Computed values

formula; space group; system; theory; result
Cu2Ni3Sn2; Cm; +1.2% biaxial strain in the (100) plane; DFT (PBE); "distance from Sn to its farthest first-shell neighbor 3.083 Å; strain along the (100) plane normal -2.144 %"
In3Sn2; Fmmm; +1.6% biaxial strain parallel to (001); DFT (PBEsol); "distance from Sn to its farthest first-shell neighbor 3.441 Å; strain along the (001) plane normal -2.341 %"
Sn3GeO8; C2/m; -2.4% uniaxial strain along [010]; DFT (PBEsol); "distance from Sn to its farthest first-shell neighbor 2.090 Å; strain averaged over the two transverse directions 0.901 %"
Sn2CSi5; Cmm2; -0.75% uniaxial deformation along [010]; DFT (r2SCAN); "distance from Sn to its farthest first-shell neighbor 2.544 Å; strain averaged over the two transverse directions 0.168 %"